## HoRb₅O₄ [No. 59]
r²SCAN+rVV10 results
remark: 4f moments left out
net magnetic moment: 0.00 μB per atom

## Nb₆MgO₁₆ [No. 1]
r2SCAN meta-GGA results
bulk modulus: 116 GPa

## IrKTe₂ [No. 166], carriers: electrons
PBEsol, with HSE06's band energies results
electrons' density-of-states mass on HSE06's bands: 1.01 mₑ

## MgSb2O4 [P42/mbc], temperature: 300, mass of: Mg, mass: 65.4
Boltzmann equation in r²SCAN, with Mg's mass set to 65.4 results
share of the lattice thermal conductivity that is tunnelling between modes at 300 K by the Boltzmann equation in r2SCAN, with one element's mass changed: 8.16 %
share of the heat-carrying phonons' scattering that is by four-phonon collisions at 300 K by the Boltzmann equation in r2SCAN, with one element's mass changed: 18.6 %
free path beyond which half of the heat is carried at 300 K by the Boltzmann equation in r2SCAN, with one element's mass changed: 30.7 nm
lattice thermal conductivity along a at 300 K by the Boltzmann equation in r2SCAN, with one element's mass changed: 3.40 W/(m K)
lattice thermal conductivity along b at 300 K by the Boltzmann equation in r2SCAN, with one element's mass changed: 3.40 W/(m K)
lattice thermal conductivity along c at 300 K by the Boltzmann equation in r2SCAN, with one element's mass changed: 5.43 W/(m K)